Computed values

CH3CHC adsorbed on Si-terminated ZrSi2(021) (axes c < a < b) / rev-vdW-DF2 (remark: this method missed its lab check) / reaction energy of formation from gaseous CH4 and gaseous H2 2.61 eV
CH3N adsorbed on the Al/Ni-terminated NiAl(110) surface / optB88-vdW//rev-vdW-DF2 (remark: the same calculation in rev-vdW-DF2 missed its lab check) / formation energy taking CH4(g), NH3(g) and H2(g) as reference states 0.41 eV